DFT results

When a Mo dopant on a Zr site (MoZr) in CdI2-type zirconium(IV) telluride (on 1 of 9 sublattice sites) is calculated with hybrid DFT (HSE06), the density of states within about 0.4 eV of the Fermi level is 0.175 states/eV per atom, the spin polarisation near the Fermi level is 18.62 %, the net spin moment of the cell is 2.827 μB and the largest spin moment on one atom is 2.357 μB.
When a neutral vacancy on the Ti sublattice (VTi) (next to 5 Nb and 5 Ti) in Nb2Ti3 [I4/mmm] (25 atoms/cell) is calculated with DFT (r2SCAN), the mean outward shift of the defect site's first shell of neighbours is -0.183 Å and the largest shift of a host atom is 0.372 Å.
We ran BEEF-vdW on a (10-10)-oriented slab of Zn3NiZr2 (thickness ≈ 9 Å, indices referred to the ordered cell, Li substituted for the outermost Zn) and found that its density of states within about 0.2 eV of the Fermi level is 0.815 states/eV per atom, its spin polarisation near the Fermi level is -0.35 % and its largest spin moment on one atom is 0.457 μB.
When Al2Ni2Co(001) surface [I4/mmm] (21.5 Å thick film) is calculated with hybrid DFT (HSE06), the work function is 4.68 eV.